DFT results

Si0.5Ge0.5/amorphous Ti0.50(Si,Ge)0.50 interface (sample 12) with As in place of Si at site 2 of layer 3 (neighboring atoms: 2 Ge and 2 Si) / r2SCAN (VASP, relaxed, k points: 4) / impurity segregation energy from the bulk: -0.67 eV / ΦBn shift: -0.860 eV / dopant-induced volume change: 3.17 Å^3
B substituting for Si in plane 3 (site 2, 4 Si neighbors) at the a-Ti0.50Si0.50/Si interface, sample 10 / r2SCAN (VASP, relaxed, k points: 4) / impurity segregation energy from the bulk: -0.37 eV / ΦBn shift: 0.600 eV / dopant-induced volume change: -9.59 Å^3
P-doped a-Ti0.50Si0.50/Si contact (wide sample 6, dopant on Si site 24 in the film, next to 7 Ti + 2 Si) / HSE06 (VASP, unrelaxed) / impurity segregation energy from the bulk: -1.11 eV / ΦBn shift: -0.012 eV
P for Ge in plane 3 (site 3, with 3 Ge and 1 Si as neighbours) at a contact of amorphous Ti0.33(Si,Ge)0.67 on Si0.5Ge0.5, sample 3 / HSE06 + spin-orbit coupling / impurity segregation energy from the bulk: -0.4 eV / ΦBn shift: -0.840 eV
Se at void site 1 (neighbors: 2 Ti, 4 Ge, 3 Si) in the film of an a-Ti0.50(Si,Ge)0.50/Si0.5Ge0.5 contact (wide sample 3) / HSE06 + spin-orbit coupling / impurity segregation energy from the bulk: -1.76 eV / ΦBn shift: -0.116 eV
Ga_Si at the a-Ti0.50Si0.50/Si contact (plane 5, site 3, 4 Si neighbours, wide sample 3) / HSE06 (VASP, unrelaxed) / impurity segregation energy from the bulk: -0.96 eV / ΦBn shift: 0.456 eV
Si0.5Ge0.5/amorphous Ti0.50(Si,Ge)0.50 interface (sample 3) with Al in place of Si at site 2 of layer 2 (neighboring atoms: 2 Ge and 2 Si) / HSE06 + spin-orbit coupling / impurity segregation energy from the bulk: -0.79 eV / ΦBn shift: 0.200 eV
substitutional Sn on Si site 2 (2 Ti and 2 Si neighbors) in layer 1 of the a-Ti0.50Si0.50/Si interface (sample 10) / r2SCAN (VASP, unrelaxed, k points: 2, spin orbit: False) / impurity segregation energy from the bulk: -0.99 eV / ΦBn shift: -0.009 eV
S substituting for Si on the film side of the interface between Si and amorphous Ti0.50Si0.50 (sample 8, site 13, coordinated by 6 Ti and 1 Si) / HSE06 + spin-orbit coupling / impurity segregation energy from the bulk: -2.69 eV / ΦBn shift: 0.032 eV
Ga_Si point defect in layer 1 of Si0.5Ge0.5/a-Ti0.62(Si,Ge)0.38 interface sample 3 (site 1, coordination environment: 3 Ti, 2 Ge, 1 Si) / HSE06 + spin-orbit coupling / impurity segregation energy from the bulk: -0.88 eV / ΦBn shift: -0.063 eV
As substituting for Si in plane 4 (site 1, 4 Si neighbors) at the a-Ti0.33Si0.67/Si interface, sample 3 / r2SCAN (our DFT code, on VASP's structure, k points: 4) / impurity segregation energy from the bulk: -0.43 eV / ΦBn shift: -0.839 eV
In substituting for Si in plane 4 (site 1, 4 Si neighbors) at the a-Ti0.50Si0.50/Si interface, sample 11 / r2SCAN (VASP, relaxed, k points: 4, spin orbit: False) / impurity segregation energy from the bulk: -0.73 eV / ΦBn shift: 0.356 eV / dopant-induced volume change: 8.03 Å^3
amorphous Ti0.50Si0.50 contact on Si (sample 23) with Sb at void site 1 of the film, next to 4 Ti and 5 Si atoms / r2SCAN (VASP, relaxed) / impurity segregation energy from the bulk: -0.94 eV / ΦBn shift: -0.114 eV / dopant-induced volume change: 16.3 Å^3